CoO8Cl2 (space group R-3) was studied in mBEEF, where its maximum site-projected spin moment equals 2.692 Bohr magnetons.
Ni substituting for Zn in Zn4TiZr (space group F-43m) (sublattice concentration 1/16) was studied in SOGGA11 (remark: doubtful: it includes the strain energy of another functional's geometry), where its energy of substitution equals -0.23 eV.
The (100) surface of In2GaP2Sb (space group I-4m2) (10.5 Å film) was studied in r2SCAN, where its γ_surf equals 0.55 J/m².
a (100)-oriented ZrScS surface (space group P4/nmm) (film 7.2 angstroms in thickness) was studied in PBEsol, where its γ_surf equals 1.52 J/m².
Within HSE06, the neutral Ga vacancy in GaPt5P (space group P4/mmm) (28 atoms/cell) is found to have an electronic density of states near the Fermi level (within about 0.4 eV) of 0.305 states/eV per atom.
Within vdW-DF2, Mo2V (space group Cmcm) is found to have a calculated band gap Eg of 0.00 eV.
Within HSE06, SnCdEu (space group P6_3mc) (remark: doubtful) is found to have an electronic density of states near the Fermi level (within about 0.2 eV) of 0.080 states/eV per atom.
Within PBEsol, the neutral Rb vacancy in PdRb2F3Cl (space group Amm2) (28-atom cell, chemical potentials of the pure elements) is found to have a formation energy E_f of 4.38 eV.
Within r2SCAN, the neutral Li vacancy (site 2 of 3) in MoLi3O3F3 (space group R3) (40 atoms/cell) is found to have a net spin magnetization integrated over the cell of 1 Bohr magnetons and a maximum site-projected spin moment of 0.180 Bohr magnetons.
Within HSE06, Ti substituting for Ga (site 2 of 2) in Ga4CaO7 (space group C2/c) (sublattice concentration 1/8) (remark: doubtful: it includes the strain energy of another functional's geometry) is found to have an energy of substitution of -2.07 eV.
a (100)-oriented tetragonal zircon VBiO4 surface (film 3.7 angstroms in thickness) was studied in PBEsol, where its E_vac − E_VBM equals 7.41 eV.
A neutral O vacancy (site 2 of 3) in a sheet of CuGeO3 (30-atom cell) was studied in PBEsol (remark: not the ground state; doubtful), where its E_vac − E_VBM equals 6.40 eV.
Within r2SCAN, AgCo3 (space group P-6m2) is found to have a length of lattice vector a of 2.614 Å and a unit cell dimension c of 8.472 Å.
The (100) surface of SrTiIr (space group P4/nmm) (10.7 Å film) was studied in PBEsol, where its work function Φ equals 3.18 eV.
a (001)-oriented CaSr4O5 surface (space group I4/m) (film 10.1 angstroms in thickness) was studied in PBEsol, where its γ_surf equals 0.58 J/m².
Within r2SCAN, NbEuNaKO5 (space group P4/nmm) is found to have a net spin moment of 0.67 μB/atom.
IrPd7 (space group Fm-3m) was studied in r2SCAN+rVV10, where its electronic density of states near the Fermi level (within about 0.4 eV) equals 1.554 states/eV per atom.
A (0001) film of Ni2Fe7 (approximately 7 Å thick, {111} in cubic notation, with manganese replacing the outermost iron) was studied in HISS, where its net spin moment equals 2.87 μB/atom.
Within HISS+SOC, a (010) film of NiNb5 (approximately 13 Å thick, {110} in cubic notation, with tantalum replacing the outermost niobium) is found to have a work function Φ of 4.68 eV.
Within PBEsol, Si substituting for Sn in Sn2Pd9Pt (space group P4/mmm) (sublattice concentration 1/8) is found to have an electronic density of states near the Fermi level (within about 0.4 eV) of 0.920 states/eV per atom.
Within MACE-MPA-0+D3(BJ) (machine-learned potential), Sn2AuAgSc2S8 (space group Imm2) is found to have a formation energy from the elements of -0.97 eV/atom.
CdMg3SeTe3 (space group Amm2) was studied in PBEsol, where its formation energy from the elements equals -0.77 eV/atom.
Sb substituting for Si in Zn2GeSi2O8 (space group C2/m) (dopant: Sb, 16.7%) was studied in r2SCAN, where its net spin magnetization integrated over the cell equals 1 Bohr magnetons and its maximum site-projected spin moment equals 0.212 Bohr magnetons.
Within HSE06, a (0001)-oriented Ni6Sc2Si surface (space group P-3m1) (film 10.6 angstroms in thickness) (remark: doubtful: it includes the strain energy of another functional's geometry) is found to have a γ_surf of 1.49 J/m².
The neutral Sc vacancy (11-fold site) in Sn2Sc5Sb (space group I4/mcm) (32 atoms/cell) was studied in v2-sregTM (remark: doubtful: the average over energy may be far from the value at the Fermi level itself, and can even change the other way), where its electronic density of states near the Fermi level (within about 0.4 eV) equals 1.081 states/eV per atom.
Neutral Se on the Te site (site 1 of 3) in a sheet of Ga5InTe3Se3 (36-atom cell, chemical potentials of the pure elements) was studied in PBEsol+D3 (remark: doubtful: it includes the strain energy of another functional's geometry), where its formation energy E_f equals -0.47 eV.
The (110) surface of Lu2Zr2O7 (space group C2/m) (10.9 Å film) was studied in HSE06, where its electron affinity equals 2.53 eV.
a (0001)-oriented V3Se4 surface (space group P6_3/m) (film 8.3 angstroms in thickness) was studied in r2SCAN, where its electron affinity equals 4.68 eV.
MoV2Ge6 (space group C222) was studied in PBEsol+DMFT, where its largest long-lived d-shell local moment in the paramagnetic state equals 0.316 Bohr magnetons, its highest instantaneous on-site magnetic moment of the d electrons equals 1.903 Bohr magnetons and its QP mass enhancement equals 1.278.
a (100)-oriented Tl2PdBr2Cl4 surface (space group I4/mmm) (film 10.4 angstroms in thickness) was studied in HSE06, where its calculated direct band gap equals 2.002 eV.
Within rVV10, hcp Sn (space group P6_3/mmc) is found to have an electronic density of states near the Fermi level (within about 0.2 eV) of 0.523 states/eV per atom and an avg. Fermi velocity vF of 12.09 10⁵ m/s.
a (11-20)-oriented YNaSSe surface (space group R3m) (film 8.0 angstroms in thickness) was studied in HISS, where its calculated direct band gap equals 3.576 eV.